r2SCAN on r2SCAN+rVV10 geometries predicts that a surface Ni atom (bonded to H and 5 Si, and to Si of the adsorbate; 0.2 Å above the adsorbate-free surface's top heavy atom) beside intact adsorbed SiH3 on pristine NiSi(010) in the Pnma setting with b as the smallest lattice parameter (adsorbed at a surface density of 0.89 × 10¹⁴ per cm²) (remark: the thin slab distorts; the surface is metastable, as it has a lower form; at best metastable, as a reacted form is lower) has a Q_Bader of Ni (ground state) of -0.20 e and a final-state partial charge on Ni from Bader analysis, including the charge of the core hole of 0.12 e.
r2SCAN on r2SCAN+rVV10 geometries predicts that a surface Ni atom (bonded to H, 6 Al and 4 Ni; 0.2 Å below the adsorbate-free surface's top heavy atom; one of 2 alike) beside reacted AsH3 (split into AsH (on Al and Ni) and 2 × H (on Ni)) on pristine NiAl(110) (adsorbed at a surface density of 1.08 × 10¹⁴ per cm²) (remark: other products may be lower) has a Q_Bader of Ni (ground state) of -1.36 e and a final-state partial charge on Ni from Bader analysis, including the charge of the core hole of -0.60 e.
r2SCAN predicts that an interstitial Ni solute atom in hydrogen-containing amorphous silicon nitride (SiN:H, 20% H) (for q = +1, averaged over cells with only the lowest-energy site of each counted) (remark: the glass is a bond-switching model) has an atoms-in-molecules (AIM) charge on Ni of 0.63 e and a net spin magnetization of 1 μB.
r2SCAN predicts that Ni on N's site in Ta4N3 [I4/mmm] (an ordered alloy, the lowest of the inequivalent sites) has a partial charge on nickel from Bader analysis of -1.50 e, a magnetic moment on the Ni atom of 0.0 μB, an Ω_rel of 9.6 Å³ and a shortest Ni-Ta interatomic distance of 2.32 angstrom.
r2SCAN+rVV10 gives an Ni atom adsorbed on free-standing defective graphene with a tetravacancy, one C and its first-neighbour shell being absent (in its adsorbed configuration) an atoms-in-molecules (AIM) charge on Ni of 0.61 e and a nearest-neighbour Ni–C distance of 1.77 angstrom.